Within DFT-PBEsol, O substituting for N (site 1 of 2) in beta-trigermanium tetranitride (1 out of 24) is found to have a lattice constant a of 8.093 Å, a lattice constant c of 3.100 Å, a mean distance from the doped site to its 3 nearest neighbours of 1.922 Å and a change in volume per atom of 1.394 %. Within DFT-PBEsol, the (110) surface plane of zinc-blende aluminum monophosphide [F-43m] (slab thickness = 3.9 Å) is found to have a surface energy of 0.81 J/m2. The (11-20) surface plane of AgF2Li [P63/mmc] (slab thickness = 4.4 Å) was studied in PET-MAD-S 1.6 (machine-learned potential), where its surface energy equals 0.69 J/m2. The (311) surface plane of alpha-elemental tin [Fd-3m] (H-terminated 12.0 Å slab) was studied in PBE+D3 (remark: doubtful: it includes the strain energy of another functional's geometry), where its surface energy relative to the bulk and H2 molecules equals 0.650 J/m².